NbRuNiAl in I$\bar{4}$m2, (100) surface, t$_{film}$ = 4.0 Å | DFT-HSE06 | near-Fermi-level density of states (DOS, window half-width ≈ 0.2 eV) 0.488 states/eV per atom
Nb$_{5}$S$_{4}$ in I4/m, (101) surface, t$_{film}$ = 12.5 Å | AM05 | near-Fermi-level density of states (DOS, window half-width ≈ 0.2 eV) 0.593 states/eV per atom